First-principles data

| compound | case | functional | remark | result |
|---|---|---|---|---|
| isolated F⁰–Ru⁰ atom pair | lowest electronic state found, head-on collision, by centre-of-mass energy | scalar-relativistic r²SCAN | not checked against measurements | distance of closest approach r$_{0}$ at E = 1 eV 1.419 angstrom; distance of closest approach r$_{0}$ at E = 3 eV 1.367 angstrom; distance of closest approach r$_{0}$ at E = 10 eV 1.252 angstrom; distance of closest approach r$_{0}$ at E = 30 eV 1.084 angstrom; distance of closest approach r$_{0}$ at E = 100 eV 0.854 angstrom; distance of closest approach r$_{0}$ at E = 300 eV 0.658 angstrom |
| an isolated pair of neutral Co and Os atoms | lowest electronic state found, head-on collision, by centre-of-mass energy | scalar-relativistic PBE0 | not checked against measurements; lacks spin-orbit coupling, which matters here | distance of closest approach r$_{0}$ at E = 1 eV 1.725 angstrom; distance of closest approach r$_{0}$ at E = 3 eV 1.643 angstrom; distance of closest approach r$_{0}$ at E = 10 eV 1.473 angstrom; distance of closest approach r$_{0}$ at E = 30 eV 1.278 angstrom; distance of closest approach r$_{0}$ at E = 100 eV 1.057 angstrom |
| an isolated pair of neutral Al and Ti atoms | lowest electronic state found, head-on collision, by centre-of-mass energy | scalar-relativistic CCSD(T) | not checked against measurements; less sure, as one determinant describes the pair poorly | distance of closest approach r$_{0}$ at E = 30 eV 1.197 angstrom |
| isolated Ar⁰–Ru⁰ atom pair | lowest electronic state found, head-on collision, by centre-of-mass energy | scalar-relativistic Hartree-Fock | not checked against measurements | distance of closest approach r$_{0}$ at E = 1 eV 2.406 angstrom; distance of closest approach r$_{0}$ at E = 3 eV 2.040 angstrom; distance of closest approach r$_{0}$ at E = 10 eV 1.677 angstrom; distance of closest approach r$_{0}$ at E = 30 eV 1.357 angstrom; distance of closest approach r$_{0}$ at E = 100 eV 1.041 angstrom; distance of closest approach r$_{0}$ at E = 300 eV 0.806 angstrom |